LuScZnIn [I4/mmm], +1.5% biaxial strain in the (110) plane; DFT-r2SCAN; strain normal to the (110) plane -1.753 %